Calculated properties

formula & theory & remark & formation energy when neutral (Mo-rich, with La from double-hcp La) [eV] & formation energy when neutral (S-rich, with La from double-hcp La) [eV] \\
\hline
La-for-Mo substitution in a freestanding 2H-phase MoS₂ monolayer & rev-vdW-DF2 & a lower bound, as the guest's own compounds aren't counted; not checked against measurements & 2.56 & -0.11 \\